Calculated properties

Q: What does r2SCAN give for Al2Ti3C2 (R-3m, no. 166)?
A: The density is 3.92 g/cm³, the energy above competing phases is 70 meV/atom, the cohesive energy is 5.92 eV/atom and the states at Fermi level is 0.40 per eV per atom.

Task: estimate the r2SCAN result for Pt3Co2Mo2Nb8 (Pm, no. 6).
Answer: density 11.25 g/cm³, energy above competing phases 75 meV/atom, cohesive energy 6.24 eV/atom and states at Fermi level 0.79 per eV per atom

Task: estimate the r2SCAN+U result for Mn35Sb2O40 (P-1).
Answer: density 5.31 g/cm³ and energy above competing phases 51 meV/atom

Q: What does r2SCAN give for Sc8As3Se4 (C2/m)?
A: The density is 4.71 g/cm³, the energy above competing phases is 48 meV/atom, the cohesive energy is 5.01 eV/atom and the states at Fermi level is 0.46 per eV per atom.

Q: What does r2SCAN+rVV10 give for Al8Sb2Te9 (P2_1, no. 4)?
A: The density is 4.50 g/cm³, the energy above competing phases is 26 meV/atom and the cohesive energy is 3.48 eV/atom.

Q: What does r2SCAN+rVV10 give for CsCu7Sn8 (P-3m1)?
A: The density is 7.38 g/cm³, the energy above competing phases is 72 meV/atom, the cohesive energy is 3.61 eV/atom and the states at Fermi level is 0.34 per eV per atom.

Task: estimate the HSEsol result for Pt4LiCs7Br8Cl16 (Cm, no. 8).
Answer: density 4.39 g/cm³ and energy above competing phases 23 meV/atom

Q: What does r2SCAN give for Zr2Lu3N2 (P-3m1, no. 164)?
A: The density is 9.40 g/cm³, the cohesive energy is 5.98 eV/atom and the states at Fermi level is 0.386 per eV per atom.

Task: estimate the r2SCAN result for NbTa2C2P (P6_3/mmc, no. 194).
Answer: density 11.17 g/cm³, cohesive energy 7.53 eV/atom and states at Fermi level 0.486 per eV per atom

Q: What does r2SCAN give for Na3SbO3 (I-43m, no. 217)?
A: The density is 3.74 g/cm³, the energy above competing phases is -51 meV/atom and the cohesive energy is 3.74 eV/atom.

Q: What does r2SCAN give for Ac2Be2O5 (C2/c)?
A: The density is 8.29 g/cm³, the energy above competing phases is -3 meV/atom and the cohesive energy is 6.52 eV/atom.

Task: estimate the r2SCAN result for ZnTaO3 (P-1).
Answer: density 7.14 g/cm³, energy above competing phases 122 meV/atom and cohesive energy 5.98 eV/atom

Q: What does r2SCAN give for LiTaW3Se2S6 (P63/mmc)?
A: The density is 7.39 g/cm³, the energy above competing phases is -2 meV/atom and the cohesive energy is 5.34 eV/atom.

Q: What does r2SCAN+U+rVV10 give for CuNO3 (Cc)?
A: The density is 3.60 g/cm³ and the energy above competing phases is 149 meV/atom.

Task: estimate the r2SCAN result for Nb2Ce3Si3 (P6_3/mcm, no. 193).
Answer: density 7.03 g/cm³, cohesive energy 5.34 eV/atom and states at Fermi level 1.359 per eV per atom

Task: estimate the PBEsol result for Cu5S3 (R-3m).
Answer: density 5.37 g/cm³, energy above competing phases 63 meV/atom and states at Fermi level 0.28 per eV per atom

Task: estimate the r2SCAN result for Al2IrFe (I4/mmm, no. 139).
Answer: density 9.59 g/cm³, energy above competing phases 14 meV/atom, cohesive energy 5.41 eV/atom and states at Fermi level 0.21 per eV per atom

Task: estimate the r2SCAN result for MgZnBe2Se4 (Pc).
Answer: density 4.27 g/cm³, energy above competing phases 30 meV/atom and cohesive energy 3.63 eV/atom

Q: What does r2SCAN give for Hf6BaN9 (P2/m, no. 10)?
A: The density is 9.74 g/cm³, the energy above competing phases is 123 meV/atom, the cohesive energy is 6.85 eV/atom and the states at Fermi level is 0.38 per eV per atom.

Task: estimate the r2SCAN+rVV10 result for Sr3RhZn2 (Pnma).
Answer: density 4.65 g/cm³, energy above competing phases -1 meV/atom, cohesive energy 2.79 eV/atom and states at Fermi level 0.56 per eV per atom

Q: What does r2SCAN+rVV10 give for Zr2O2SeS (P4mm)?
A: The density is 5.66 g/cm³ and the cohesive energy is 6.63 eV/atom.

Q: What does r2SCAN give for NiGe (nickel germanide) (P2_13, no. 198)?
A: The density is 8.56 g/cm³, the energy above competing phases is 182 meV/atom, the cohesive energy is 4.35 eV/atom and the states at Fermi level is 0.24 per eV per atom.

Q: What does r2SCAN give for PtBi2Se2 (P1, no. 1)?
A: The density is 9.44 g/cm³, the energy above competing phases is 128 meV/atom, the cohesive energy is 3.32 eV/atom and the states at Fermi level is 0.42 per eV per atom.

Task: estimate the r2SCAN result for CaAs (P-62m, no. 189).
Answer: density 3.62 g/cm³, energy above competing phases -43 meV/atom and cohesive energy 3.76 eV/atom